DFT results

We ran hybrid DFT (HSE06) on S_int inside the layer in free-standing Janus WSSe monolayer (2H phase) (remark: the same atoms are lower as another defect; such sites, shapes and spins missed their lab check) and found that its net spin magnetic moment (q = +2) is 0.0 μ_B, its net spin magnetic moment (q = +1) is 1 μ_B, its net spin magnetic moment (q = 0) is 0.0 μ_B, its net spin magnetic moment (q = -1) is 1 μ_B and its net spin magnetic moment (q = -2) is 0.0 μ_B.